DFT results

We ran r2SCAN on HSE06 geometries on a Bi(Si)-Zn(Si) pair in c-silicon (charge 0, spin 1/2, about Cs symmetry, nucleus: Si with 3 Si at 2.33 to 2.34 Å and 1 Zn at 2.44 Å, with the most spin) (remark: probably depends on the cell's size; the isotropic part lacks core polarization) and found that its Fermi-contact hyperfine coupling a for silicon-29 is -64.7 MHz and its anisotropic part b of the silicon-29 hyperfine interaction (where A∥ = a + 2b) is -25.6 MHz.

When a B(C)-B(C) pair in 3C-silicon carbide in F-43m, cubic (3C polytype, charge +1, spin 1/2, about Cs symmetry, nucleus: Si with 2 C at 1.83 to 1.84 Å and 2 B at 1.98 Å, 1.98 Å from the atom with the most spin) is calculated with PBEsol on HSE06 geometries (remark: probably depends on the cell's size; the isotropic part lacks core polarization), the Fermi-contact hyperfine coupling a for silicon-29 is 2.36 MHz and the anisotropic part b of the silicon-29 hyperfine interaction (where A∥ = a + 2b) is 1.25 MHz.

When a C(Si)-Hf(Si) pair in beta-silicon nitride (charge +1, spin 1/2, about C1 symmetry, nucleus: Si with 4 N at 1.70 to 1.77 Å, 3.28 Å from the atom with the most spin) is calculated with HSE (remark: the isotropic part lacks core polarization), the Fermi-contact hyperfine coupling a for silicon-29 is 4.74 MHz and the anisotropic part b of the silicon-29 hyperfine interaction (where A∥ = a + 2b) is -0.69 MHz.

When W(i) in zinc blende SiGe (an ordered alloy, charge +1, spin 1/2, about C3v symmetry, nucleus: Si with 4 Ge at 2.40 to 2.43 Å and 1 W at 2.52 Å, 2.52 Å from the atom with the most spin) is calculated with r2SCAN on HSE06 geometries (remark: sensitive to the k-mesh; rough, as it's sensitive to the k-mesh; the isotropic part lacks core polarization), the Fermi-contact hyperfine coupling a for silicon-29 is 41.6 MHz and the anisotropic part b of the silicon-29 hyperfine interaction (where A∥ = a + 2b) is -0.63 MHz.